[HSE06] (V_O + H) near the interface of amorphous SiO2 with overlying orthorhombic HfO2(100), in orthorhombic HfO2, 0.7 Å from interface 1 (remark: one site in one model; a metastable level; this method missed its lab check): position of the +1/0 level above the valence-band top of orthorhombic HfO2 = 5.62 eV, position of the 0/-1 level above the valence-band top of orthorhombic HfO2 = 5.49 eV